Computed values

- InGaZnO₄ in a low-density amorphous state at 5.53 g/cm³, O atom (of a hydroxyl; neighbours Ga at 1.93 Å (which has 4 O), In at 2.22 Å (5 O); H at 0.974 Å; 0.97 Å from the defect) at interstitial H (charge -1; as a hydroxyl; nearest metals In at 2.6 Å, Ga at 2.6 Å, Ga at 3.1 Å, In at 3.3 Å and Ga at 3.4 Å): LAK on r2SCAN geometries (remark: such values missed their lab check; a learned potential made the glass; metals trap two of the electrons, and in HSE06 such forms are almost never as stable as charge +1; the sign means little, as η is near 1) C_Q(¹⁷O) 6.73 MHz, electric field gradient asymmetry parameter 0.91